Simulation summary

crystal & symmetry & case & theory & cell length a [Å] & length of lattice vector b [Å] & c-axis lattice parameter [Å] & volumetric mass density [g/cm^3] & avg. NN distance r$_{NN}$ [Å] & d$_{min}$(Si–first shell) [Å] \\
\hline
Ni$_{2}$GeSi & Pmc2$_{1}$ & uniaxial strain ∥ [010]: -0.5% & DFT (PBEsol) & 3.399 & 5.612 & 5.222 & 7.271 & 2.292 & 2.267 \\